First-principles data

[HSE06's gap, shifted by Allen-Heine-Cardona theory (r2SCAN) and a learned potential's expansion (of a structure that only it relaxed)] zinc-blende BP (#216): band gap at room temperature using r2SCAN phonons = 1.85 eV
[r2SCAN+U+rVV10] double perovskite Sc₂MnNiO₆: ΔE_f = -2.8 eV per atom